{"compound": "In5GaN5As", "space_group": "P3m1", "method": "PET-OMAD-S (machine-learned potential)", "heat of formation [eV/atom]": 0.0}
{"compound": "Ba2Pt3AuSn4", "space_group": "P-4m2, No. 115", "method": "HSE06", "DOS near EF (about ±0.2 eV) [states/eV per atom]": 0.396}
{"compound": "La2Pt", "space_group": "R-3m, No. 166", "method": "HSE06", "remark": "doubtful: it includes the strain energy of another functional's geometry", "heat of formation [eV/atom]": -0.8}
{"compound": "Mg2TiSiN4", "space_group": "Pmc21, No. 26", "method": "SevenNet-l3i5 (machine-learned potential)", "heat of formation [eV/atom]": -1.2}
{"compound": "Ba3SrAu2O", "space_group": "P1, No. 1", "method": "optB88-vdW", "DOS near EF (about ±0.4 eV) [states/eV per atom]": 0.679}
{"compound": "Sr3MoSe6", "space_group": "C2/m, No. 12", "method": "PBEsol", "remark": "doubtful: a missing or small moment may come from starting with too little spin, or none", "computed band-gap energy [eV]": 0.0}
{"compound": "BaPd5", "space_group": "F-43m, No. 216", "method": "mBEEF", "DOS near EF (about ±0.2 eV) [states/eV per atom]": 0.722}
{"compound": "MnAgCuAl", "space_group": "F-43m", "system": "+1% biaxial strain in the (001) plane", "method": "r2SCAN", "volume [Å^3/atom]": 15}